* orthorhombic barium magnesium fluoride (Cmc2₁), H interstitial (Hᵢ), under the most favorable growth conditions for the defect: r2SCAN with HSE06 band edges E_form (EF at midgap) 0.99 eV
* monoclinic RbTi₂Br₉ (rubidium titanium bromide) (P2/c), Ga incorporated on the Ti sublattice (GaTi), at the chemical potentials of the host's decomposition phases: r2SCAN+rVV10 with HSE06 band edges E_form (EF at midgap) 1.70 eV